Calculated properties

crystal & space group & system & method & remark & result \\
\hline
wurtzite AlN & P63mc & Pd on Al's site, charge -1, spin 1, about Cs symmetry, nucleus: N with 4 Al at 1.90 to 1.91 Å, 3.04 Å from the atom with the most spin & r2SCAN on HSE06 geometries & in a test radical the isotropic part was over 25% off the all-electron value & isotropic ¹⁴N hyperfine coupling a 4.96 MHz; axial ¹⁴N hyperfine coupling b (A∥ = a + 2b) 0.85 MHz \\
wurtzite GaN & - & defect pair of a Li-for-Ga substitution and a Ge-for-Ga substitution, charge +1, spin 1, about C1 symmetry, nucleus: N with 3 Ga at 1.95 to 1.96 Å and 1 Li at 2.22 Å, 3.54 Å from the atom with the most spin & DD-PBE0 on HSE06 geometries & - & isotropic ¹⁴N hyperfine coupling a 11.2 MHz; axial ¹⁴N hyperfine coupling b (A∥ = a + 2b) 16.8 MHz; quadrupole coupling eQVzz/h of ¹⁴N 4.05 MHz; net spin on the atom (in its Voronoi cell) 0.720 electrons \\